DFT results

ThUSi (space group P2_1/m) was studied in r2SCAN, where its volume per atom equals 24.6 Å³/atom.